MoTaS₂Se₂ (space group P3m1); WC; DOS within ~0.4 eV of EF 0.355 states/eV per atom
ZrWS₂Se₂ (space group P3m1); LAK; DOS within ~0.4 eV of EF 0.172 states/eV per atom
Ti₅C₂N₃ (space group I4/mmm), titanium-site hafnium (next to 2 C and 4 N), 20% Hf; PBE; DOS within ~0.4 eV of EF 0.329 states/eV per atom
PdCoSi₄ (space group P4/mmm), palladium-site gold, 1 in 4; LAK; DOS within ~0.4 eV of EF 0.186 states/eV per atom
ThIr₃B₂ (space group P6/mmm); rSCAN; DOS within ~0.4 eV of EF 0.350 states/eV per atom
Ni2B (space group I4/mcm), Cu substituting for Ni, 1 in 16; r2SCAN; DOS within ~0.4 eV of EF 0.549 states/eV per atom
Hf₃Ta₂S₆Se₄ (space group P3m1), selenium-site phosphorus (site 4 of 4), 1 in 12; PBE+D3(BJ); DOS within ~0.4 eV of EF 0.339 states/eV per atom
δ-AuSn (space group P63/mmc); LDA (VWN); DOS within ~0.4 eV of EF 0.333 states/eV per atom